Computed values

HSE06 gives V_O–H complex near the a-Al2O3/a-SiO2 interface (1.2 Å into the amorphous Al2O3 from interface 1) (remark: one site in one model; the passivant doesn't stay bonded at the defect; its depth differs with its charge) a spin-only total magnetic moment of the supercell, charge state +2 of 1 μ_B, a d(H–O), shortest bond of the H atom, q = +2 of 1.005 Å, an IAO atomic charge of H for the defect in charge state +2 of 0.39 e and a max. Hirshfeld spin per atom (Al, q = +2) of 0.33 μ_B.
rev-vdW-DF2 gives CHOH(ads) → COH(ads) + H(ads) on the Co(0001) surface (remark: not checked against measurements) a reaction energy relative to isolated adsorbed species, without coadsorbate interactions of -0.72 eV.
r²SCAN+rVV10 predicts that monoclinic (P21/c) Hf0.25Zr0.75O2 with Sc on 6.25% of the cation sites and compensating vacancies on 1.56% of the O sites (stress-free, one quasi-random Zr23Hf7Sc2O63 cell) (remark: not checked against measurements) has a smallest pseudocubic lattice constant of 5.127 Å, an intermediate pseudocubic lattice parameter of 5.209 Å and a longest edge of the pseudocubic cell of 5.285 Å.
transition-state theory on HSE06-D3(BJ)//r²SCAN+rVV10 with a CCSD(T) cluster correction predicts that the reaction Cl* + H* → HCl(g) (recombinative desorption) at two bonded surface atoms (Si-Cl and Ge-H) on otherwise H-covered Si(110) (1.25 nm² cell) (remark: r2SCAN+rVV10 missed its lab check on barriers; the products lie above the transition state) has a log10(k/s⁻¹) at 400 °C of -5.5, a log10(k/s⁻¹) at 600 °C of -1.1, a log10(k/s⁻¹) at 800 °C of 1.6 and a log10(k/s⁻¹) at 1000 °C of 3.5.
transition-state theory on r²SCAN+rVV10 gives the reaction HfCp(NMe2)3 → C11H22HfN3* + H* (by C-H scission; HfCp(NMe2)3 = (cyclopentadienyl)tris(dimethylamido)hafnium) at a full inhibitor layer of iodoethane (bound by EtI → C2H4* + I* + ½ H2; 2.5 per nm²), less one molecule per cell, on pristine Ru(0001) (1.57 nm² cell, gas at 10 Pa) (remark: not checked against measurements; assumes that the H is carried off; with estimated vibrations) a log10 of the net rate per site in s⁻¹ at 150 °C, ignoring competing reactions of 1.8, a log10 of the net rate per site in s⁻¹ at 250 °C, ignoring competing reactions of 3.7 and a log10 of the net rate per site in s⁻¹ at 350 °C, ignoring competing reactions of 3.7.
r²SCAN+rVV10 predicts that H2 adsorbed on a full inhibitor layer of HCOOH (bound by HCOOH + OH* → CHO2* + H2O; 1.4 per nm²) on methylated amorphous SiO2 with 2.8 × 10¹⁴ Si-CH3/cm² and 1.4 × 10¹⁴ OH/cm² (SiOCH model) (1.45 nm² cell) (remark: this method missed its lab check on layers' densities and losses; one patch of a glass that a learned potential made; the slab may have a lower form) has a ΔE_ads for the molecularly adsorbed state (negative = stable) of -0.07 eV.
one-shot HSE06 on r²SCAN+rVV10 orbitals and geometries gives a free-standing (110) film of 8 cation layers cut from tetragonal (P42/nmc) ZrO2 (indexed on a 3.6 × 3.6 × 5.2 Å cell, bare) (remark: not checked against measurements) an E_rel of the parent crystal (reference: bulk monoclinic P21/c) of 96.6 meV per cation.
rev-vdW-DF2 predicts that Cu(acac)2 adsorbed on Al-terminated θ-CuAl2(001) precovered with 1.6 CH3CH(CH2)CH3 per nm² (1.83 nm² cell, acac: acetylacetonate) (remark: a bond is so stretched that an adsorbate may be little more than its pieces; the layer rearranges into a lower form than its reference; a pose with a barely broken bond is lower; an adsorbed state may be short-lived; it may split as it lands) has a net Bader charge of the adsorbate of -3.21 e, a change in surface work function after adsorption of -0.51 eV and a highest-frequency harmonic mode of the adsorbate of 3108 cm-1.
r2SCAN predicts that Er on the Al site in alpha-aluminium oxide (neutral) has a shortest Er–O distance around Er (×3) of 2.05 Å, a harmonic erbium–oxygen stretch constant for the 3 closest oxygen atoms of 15.6 eV/Å², a distance from Er to each of its 4th through 6th closest O neighbors of 2.26 Å and a bond-stretching force constant k between Er and its 4th through 6th closest O atoms of 3.9 eV/Å².
PBEsol ΔSCF on HSE06 geometries gives a Si atom (bonded to 4 O at 1.61 to 1.62 Å; 6.4 Å into the amorphous SiO2 from the interface) in a stack of amorphous SiO2 film on a β-Ga2O3(001) substrate (remark: atoms' shifts narrowly missed their lab check; one small model of the interface; the frozen core made Si's shifts 12% too large in test molecules) a Si 2p BE shift (reference: mean peak position inside the amorphous SiO2 film) of -0.10 eV, an initial-state Si 2p CLS (vs. a-SiO2 interior average) of -0.13 eV and a final-state part of the Si 2p CLS (vs. a-SiO2 interior mean) of 0.03 eV.
B2GP-PLYP-D3(BJ)//ωB97X-D3(BJ) predicts that the reaction CH2=NH(g) + e⁻ → HCNH⁺(g) + H⁻(g) + e⁻ (parent molecule: methanimine) (remark: not checked against measurements) has a 0 K thermochemical limit for the reaction of 10.47 eV.
r2SCAN predicts that Ba on the Hf site in polar orthorhombic hafnium dioxide (space group Pca2_1) (remark: the spin is unsure) has a number of unpaired electrons (q = 0) of 2, a number of unpaired electrons (q = -1) of 1, a number of unpaired electrons (q = -2) of 0.0 and a m_loc(Ba), q = 0, PAW-sphere projection of 0.07 μ_B.